Simulation summary

- PbGa2MgN4 (Pmm2): HSE06 calculated band-gap energy 1.06 eV
- In2TeS4 (C2/m): rVV10 calculated band-gap energy 0.63 eV
- trigonal ordered PtSe$_{1.2}$Te$_{0.8}$ (P3m1), +0.75% [11$\bar{2}$0] uniaxial strain: rVV10 calculated band-gap energy 0.00 eV
- 1T-platinum disulphide, ε$_{biax}$ = -3% in the (10$\bar{1}$0) plane: HSE06+D3 calculated band-gap energy 1.10 eV [experimental value: unstrained PtS2 (P-3m1): band gap 0.95 eV (layer-type structure)]
- L12 Fe$_{3}$Pt (Pm$\bar{3}$m): rev-vdW-DF2 calculated band-gap energy 0.00 eV
- fluorite-type PtAl2 (Fm-3m), -3.6% uniaxial strain along [001], other dimensions held: HSE12s calculated band-gap energy 0.00 eV [experimental value: unstrained PtAl2 (Fm-3m): band gap 0 eV (a metal, no gap)]
- cubic Ca$_{6}$HfS$_{8}$ (Fm$\bar{3}$m): AK13 calculated band-gap energy 3.46 eV
- tetragonal BaInN (P4/nmm): HSE06 calculated band-gap energy 0.00 eV
- monoclinic Sr$_{6}$S$_{5}$Te (C2/m): GW (G0W0 from r²SCAN) calculated band-gap energy 3.78 eV
- rhombohedral RhCu$_{5}$ (R32): HSE06 calculated band-gap energy 0.00 eV
- orthorhombic ordered Mg$_{0.5}$Hg$_{0.5}$ThN$_{2}$ (Pmm2): revM11 calculated band-gap energy 4.99 eV
- white tin (elemental tin), ε$_{biax}$ = -1.2% in the (100) plane: HSEsol calculated band-gap energy 0.00 eV [experimental value: unstrained Sn (I41/amd): band gap 0 eV (a metal, no gap)]
- SbGaPAs (R3m): HSE06 (remark: doubtful) calculated band-gap energy 0.31 eV
- tetragonal CaLa$_{2}$Zn (P4/mmm), (100) biaxial strain, ε$_{∥}$ = +1.6%, ε$_{⊥}$ = 0: MS-PBEl calculated band-gap energy 0.00 eV
- orthorhombic ordered Hf$_{0.5}$Zr$_{0.5}$AuAl (Amm2): HSEsol calculated band-gap energy 0.00 eV
- monoclinic NaIrSeS (Cm): HISS+SOC calculated band-gap energy 2.56 eV